We ran TM on Cu₂Zr₆PN [C2/m] (remark: doubtful: it includes the strain energy of another functional's geometry) and found that its energy of mixing from Zr3CuN and Zr3CuP in the Cmcm structure is 12.82 meV/atom.